Calculated properties

Crystal	Space group	Theory	Result
ordered InAs₀.₇₅P₀.₂₅	Pmm2, no. 25	r²SCAN+rVV10	electron DOS effective mass 0.029 mₑ; electron effective density of states (Nc) at 300 K 1.2e+17 per cm³; energy distance from the lowest conduction band to the next 1.37 eV; hole effective mass mh* 0.43 mₑ; hole DOS effective mass 0.89 mₑ; VB effective density of states at 300 K 2.1e+19 per cm³
intermetallic Sc₁₂Ni₅Ga	Immm, no. 71	r2SCAN	Fermi-level density of states 0.91 per eV per atom